DFT results

| formula | space group | method | remark | net magnetic moment [μB per atom] |
|---|---|---|---|---|
| LaPdO3 | R-3 | DFT-r2SCAN | the magnetic order is undecided | 0.20 |
| Y8P3I8 | P2/m | r2SCAN+rVV10 | - | 0.00 |
| Rb3As7 | Cc | r2SCAN+rVV10 | - | 0.00 |
| Sr2AsF | I-42d | DFT-r2SCAN | - | 0.00 |
| TbTe3 | Cmcm | r2SCAN+rVV10 | 4f moments left out | 0.00 |
| Li2MnGe | Fm-3m | DFT-PBE | - | 1.05 |
| Li5Sn | Immm | DFT-r2SCAN | - | 0.00 |
| HfFe2P2 | I4/mmm | DFT-r2SCAN | - | 0.00 |
| NbSe2Br2 | P-1 | HSE06+D3 | - | 0.00 |
| BaMg4GeSb2 | R-3m | DFT-r2SCAN | - | 0.00 |
| CsScI3 | P63/mmc | DFT-r2SCAN | - | 0.00 |
| sodium lanthanum titanate (NaLaTi2O6) | R32 | r2SCAN+rVV10 | - | 0.00 |